## single-silanol-terminated (101) surface of α-cristobalite SiO2 with a hydroxyl density of 4.9 nm⁻², etch step (*CH2)SiF2(CH3) + HF(g) + NH3(g) → *CH3 + NH3(g) + SiF3(CH3)(g) (HF breaking the last Si-C back bond, with NH3 as the proton's relay), 1.63 nm² supercell
rev-vdW-DF2//r2SCAN+rVV10 results
remark: r2SCAN+rVV10 missed its lab check on barriers; a higher saddle may lie on the way; a lower adsorbed state, with the proton already passed, may exist; the saddle covers only a later part of the step
intrinsic activation barrier (referenced to the adsorbed reactants): 1.51 eV

## H-covered Si(001)-2×1, reaction GeH4(g) + H* → GeH3* + H2(g) (exchange with a surface group; the molecule's Ge atom gives one of its own H atoms to the leaving group, and takes the surface's) at a surface Ge atom next to Ge, 2.36 nm² cell
RPBE//r2SCAN+rVV10 results
remark: not checked against measurements; a lower path may exist
transition-state energy relative to the adsorbed state: 2.00 eV
ETS − E(separated reactants): 2.17 eV
reverse reaction barrier relative to the adsorbed product state: 2.39 eV
Ea,overall incl. desorption (largest energy increase from any state to a later one): 2.17 eV

## fluorinated m-HfO2(-111), F areal density 18.3 × 10¹⁴ cm⁻², ligand transfer F* + SiCl2(CH3)2 → Cl* + SiFCl(CH3)2, which hands Cl to a top Hf atom (originally bonded to 5 F and 3 O), surface unit cell of 1.31 nm²
ωB97M-V//r2SCAN+rVV10 results
remark: r2SCAN+rVV10 missed its lab check on barriers; a lower path may exist; the starting site has a lower form; the surface is metastable, as it has a lower form
ΔE‡ relative to the adsorbed state: 1.33 eV
ETS − E_separated reactants: 0.73 eV
Ea,reverse relative to an intermediate: 0.63 eV

## Si(100)-(2×1), with one H on each dimer atom, reaction Si-H* + Si2Cl6 → Si-Si(SiCl3)Cl2* + HCl, 1.18 nm² cell
HSE06-D3(BJ)//r2SCAN+rVV10 results
remark: r2SCAN+rVV10 missed its lab check on barriers
ΔE‡ (from the adsorbed state): 1.87 eV
energy of the transition state with respect to the separated reactants: 1.17 eV

## clean TiN(100), reaction InMe3 → InMe2* + Me* (InMe3 = trimethylindium), 1.16 nm² surface unit cell
optB88-vdW//r2SCAN+rVV10 results
remark: r2SCAN+rVV10 missed its lab check on barriers; a structure isn't fully relaxed
ΔE‡ (from the adsorbed state): 0.60 eV
energy of the transition state with respect to the separated reactants: -0.67 eV

## (0001) surface of β-Si3N4 with 6.0 NH2 nm⁻² and 6.0 NH nm⁻², etch step (*N)2(*NH)Si(NH2) + COF2(g) → (*N)2(*NH)SiF + NH2(COF)(g) (COF2 replacing NH2), surface unit cell of 1.50 nm²
ωB97M-V//r2SCAN+rVV10 with a CCSD(T) cluster correction results
remark: r2SCAN+rVV10 missed its lab check on barriers; a barrierless path may exist
ΔE‡ relative to the adsorbed state: 0.73 eV
ETS − E_separated reactants: 0.27 eV
activation energy of the reverse reaction, measured from the adsorbed products: 2.58 eV
Ea,overall (largest rise from any state to a later one, incl. desorption): 0.73 eV